Computed values

| crystal | symmetry | method | G_VRH [GPa] | polycrystalline Young's modulus (Hill) [GPa] | isotropic Poisson ratio (VRH) |
|---|---|---|---|---|---|
| LuSbCl₆ | C2 | MACE-MPA-0+D3(BJ) (machine-learned potential) | 5.78 | 14.71 | 0.273 |